Computed values

## cubic Ir3Ta (Pm-3m, no. 221), keeping the ZrIr3 lattice
PBE results
mean distance to the nearest neighbour: 2.812 Å
mean distance from the Ta site to its 12 nearest neighbours: 2.812 Å

## monoclinic AlGa6InN8 (Pm, no. 6), (010) biaxial strain, ε∥ = +1%, ε⊥ = 0
PBEsol results
mean distance to the nearest neighbour: 1.953 Å
shortest distance from In to its first shell of neighbours: 2.105 Å
longest distance from In to its first shell of neighbours: 2.150 Å

## In4Se3S (P3m1)
PBE+D3(BJ) results
mean distance to the nearest neighbour: 2.630 Å
lattice constant a: 3.999 Å
mean distance from the In site to its 4 nearest neighbours: 2.671 Å

## orthorhombic Pb2Cd2CuAu (F222, no. 22), +3% strain along [001], no Poisson relaxation
PBE results
mean distance to the nearest neighbour: 2.922 Å
shortest distance from Pb to its first shell of neighbours: 3.100 Å
longest distance from Pb to its first shell of neighbours: 3.905 Å

## MoTe2, sheet, +4.8% uniaxial strain along a shortest lattice vector
PBEsol results
mean distance to the nearest neighbour: 2.689 Å
height between the outermost atoms: 3.555 Å
shortest distance from Mo to its first shell of neighbours: 2.689 Å
longest distance from Mo to its first shell of neighbours: 2.724 Å
transverse strain in the plane: -1.194 %

## ordered PbS0.5Se0.5, 2D sheet
PBEsol results
mean distance to the nearest neighbour: 2.727 Å
height between the outermost atoms: 2.780 Å
lattice constant a: 4.254 Å
lattice constant b: 4.256 Å
mean distance from the Pb site to its first shell of neighbours: 2.928 Å

## CeZnCuO4 (I4mm), on the lattice of CeCdCuO4
r²SCAN results
mean distance to the nearest neighbour: 2.043 Å
mean distance from the Zn site to its 8 nearest neighbours: 2.589 Å

## cubic Ir2TiZn (Fm-3m, no. 225), (111) biaxial strain, ε∥ = -2.4%, ε⊥ = 0
PBE results
mean distance to the nearest neighbour: 2.596 Å
shortest distance from Ti to its first shell of neighbours: 2.596 Å
longest distance from Ti to its first shell of neighbours: 2.654 Å

## 2H-SnS2 (P-3m1), +3.6% shear strain between [1-100] and [0001]
PBE+D3(BJ) results
mean distance to the nearest neighbour: 2.576 Å
shortest distance from S to its first shell of neighbours: 2.576 Å
longest distance from S to its first shell of neighbours: 2.588 Å

## cubic SbO2 (Fm-3m, no. 225), keeping the BiO2 lattice
PBEsol results
mean distance to the nearest neighbour: 2.355 Å
mean distance from the Sb site to its 8 nearest neighbours: 2.355 Å

## orthorhombic Ga6InAlSb6As2 (Imm2, no. 44), -2.4% strain along [010], no Poisson relaxation
r²SCAN results
mean distance to the nearest neighbour: 2.572 Å
shortest distance from Sb to its first shell of neighbours: 2.607 Å
longest distance from Sb to its first shell of neighbours: 2.716 Å

## trigonal Pb2GeSe3 (P-3m1, no. 164), (10-10) biaxial strain, ε∥ = +1%, ε⊥ = 0
PBEsol results
mean distance to the nearest neighbour: 2.936 Å
shortest distance from Ge to its first shell of neighbours: 2.837 Å
longest distance from Ge to its first shell of neighbours: 2.854 Å

## orthorhombic Li2Si2O5 (Ccc2, no. 37), (001) biaxial strain, ε∥ = +3%, ε⊥ = 0
PBEsol results
mean distance to the nearest neighbour: 1.707 Å
shortest distance from Si to its first shell of neighbours: 1.605 Å
longest distance from Si to its first shell of neighbours: 1.671 Å

## trigonal AgTa2 (P-3m1, no. 164), keeping the Mo2Ag lattice
PBE results
mean distance to the nearest neighbour: 2.628 Å
mean distance from the Ta site to its 14 nearest neighbours: 2.949 Å

## TlCdI3 (Cmcm), on the lattice of TlGeI3
r²SCAN results
mean distance to the nearest neighbour: 3.097 Å
mean distance from the Cd site to its 6 nearest neighbours: 3.014 Å

## VTiSe2Te2, 2D sheet, biaxial in-plane strain ε = +2%
PBEsol results
mean distance to the nearest neighbour: 2.567 Å
height between the outermost atoms: 3.252 Å
shortest distance from Ti to its first shell of neighbours: 2.497 Å
longest distance from Ti to its first shell of neighbours: 2.780 Å

## B8 MgTe, (10-10) biaxial strain, ε∥ = +2%, ε⊥ = 0
PBEsol results
mean distance to the nearest neighbour: 2.976 Å
shortest distance from Te to its first shell of neighbours: 2.976 Å
longest distance from Te to its first shell of neighbours: 3.002 Å

## PX-phase TiPbO3, (001) biaxial strain, ε∥ = +3%, ε⊥ = 0
PBE results
mean distance to the nearest neighbour: 1.936 Å
shortest distance from O to its first shell of neighbours: 1.795 Å
longest distance from O to its first shell of neighbours: 1.969 Å

## GaB2N2P (Amm2), on the lattice of AlB2N2P
r²SCAN+rVV10 results
mean distance to the nearest neighbour: 1.571 Å
mean distance from the Ga site to its first shell of neighbours: 1.804 Å

## orthorhombic NiCoGeSi (Pmm2, no. 25), (100) biaxial strain, ε∥ = -3%, ε⊥ = 0
r²SCAN results
mean distance to the nearest neighbour: 2.282 Å
shortest distance from Co to its first shell of neighbours: 2.302 Å
longest distance from Co to its first shell of neighbours: 2.963 Å

## orthorhombic V2GeO4F2 (Pnma, no. 62), (100) biaxial strain, ε∥ = +2%, ε⊥ = 0
r²SCAN results
mean distance to the nearest neighbour: 1.843 Å
shortest distance from V to its first shell of neighbours: 1.932 Å
longest distance from V to its first shell of neighbours: 2.041 Å

## WMo (Cmme), +1.6% biaxial strain in the (001) plane, other dimensions held
PBEsol results
mean distance to the nearest neighbour: 2.732 Å
shortest distance from W to its first shell of neighbours: 2.736 Å
longest distance from W to its first shell of neighbours: 2.765 Å

## PtFe3 (P4/mmm), on the lattice of MnFe3
PBE results
mean distance to the nearest neighbour: 2.444 Å
mean distance from the Pt site to its 8 nearest neighbours: 2.444 Å

## 4H-SiC, (11-20) biaxial strain, ε∥ = +1.6%, ε⊥ = 0
PBEsol results
mean distance to the nearest neighbour: 1.903 Å
shortest distance from Si to its first shell of neighbours: 1.902 Å
longest distance from Si to its first shell of neighbours: 1.925 Å